We ran PBEsol ΔSCF on r2SCAN+rVV10 geometries on a C atom (bonded to 2 H, N and C; one of 4 alike) of intact adsorbed Hf(NEtMe)4 on hydroxylated monoclinic HfO2(-111), with 2.3 terminal OH, 2.3 bridging OH and 2.3 H2O per nm² (coverage 0.76 per nm²) (remark: not checked against measurements; at best metastable, as a reacted form is lower; a bond of the surface opens) and found that its C 1s binding energy shift relative to C bonded to 2 H, N and C in gas-phase Hf(NEtMe)4 is -0.86 eV.